First-principles data

formula, space group, theory, result
B4 S1 Sc3, P-6m2, r2SCAN, electrical resistivity of a square nanowire 8 nm wide at 300 K (r2SCAN) 22.8 micro-ohm cm
ThCr2Si2-type YIr2Si2, -, r2SCAN, electrical resistivity of a square nanowire 8 nm wide at 300 K (r2SCAN) 21.9 micro-ohm cm
Al2 Ti1 Zn1, P4/mmm, r2SCAN, electrical resistivity of a square nanowire 8 nm wide at 300 K (r2SCAN) 22.6 micro-ohm cm; electronic thermal conductivity at 300 K 109 W/(m K)
LaZn2Al2, I4/mmm, r2SCAN, electrical resistivity of a square nanowire 8 nm wide at 300 K (r2SCAN) 32.9 micro-ohm cm; electronic thermal conductivity at 300 K 53 W/(m K)
C15 CaPt2, Fd-3m, r2SCAN, electrical resistivity of a square nanowire 8 nm wide at 300 K (r2SCAN) 40.6 micro-ohm cm
Li2MgSn, Fm-3m, r2SCAN, electrical resistivity of a square nanowire 8 nm wide at 300 K (r2SCAN) 38.6 micro-ohm cm
ThCr2B6, Immm, r2SCAN, electrical resistivity of a square nanowire 8 nm wide at 300 K (r2SCAN) 26.7 micro-ohm cm
Au3 Cd1, Pm-3m, r2SCAN, electrical resistivity of a square nanowire 8 nm wide at 300 K (r2SCAN) 17.0 micro-ohm cm